First-principles data

Tricarbonyl(trimethylenemethane)ruthenium adsorbed on a full inhibitor layer of HCOOH (bound by HCOOH + OH* → CHO2* + H2O; 4.1 per nm²), less one molecule per cell, on OH-terminated amorphous SiO2 (4.1 OH nm⁻²) (1.45 nm² cell) was studied in r²SCAN+rVV10 (remark: one patch of a glass that a learned potential made; the slab has a lower form), where its shortest distance from the molecule's H to an inhibitor's O equals 2.60 Å, its h(Ru) of the precursor above the uppermost heavy atom of the unperturbed layer equals 1.2 Å and its q_Bader of the adsorbed molecule equals 0.00 e.

The reaction HfCp(NMe2)3 → Hf(C5H5)(NMe2)2* + NMe2* (HfCp(NMe2)3 = (cyclopentadienyl)tris(dimethylamido)hafnium) at a full inhibitor layer of 1,2,4-triazole (bound by triazole → C2H3N3*; 3.8 per nm²) on pristine Ru(0001) (1.57 nm² cell) was studied in r²SCAN+rVV10 (remark: not checked against measurements; a structure isn't fully relaxed; from a constrained structure, not a true saddle; the inhibitors move aside, over an unknown barrier), where its energy of the transition state with respect to the separated reactants equals 1.80 eV, its transition-state energy relative to the adsorbed state equals 2.78 eV and its increase in TS energy caused by the inhibitor, relative to the uninhibited surface, each at its best site equals 4.29 eV.

Sn on Ga's site next to a vacancy of Ga in InGaZnO4 (P2/m) (Ga and Zn ordered in rows, charge -1, spin 1/2, about C1 symmetry, nucleus: Zn with 4 O at 1.96 to 1.99 Å, 1.99 Å from the atom with the most spin) was studied in PBEsol on HSE06 geometries (remark: this charge is never the stable one; the isotropic part lacks core polarization), where its isotropic part of the zinc-67 hyperfine coupling equals -13.5 MHz and its axial hyperfine parameter b(⁶⁷Zn) (where A∥ = a + 2b) equals -2.53 MHz.

Interstitial Fe in monoclinic HfO2 (P21/c) (charge -1, spin 1/2, about C1 symmetry) was studied in HSE06, where its total iron spin population equals 1.59 electrons, its total hafnium spin population equals -0.46 electrons and its total oxygen spin population equals -0.14 electrons.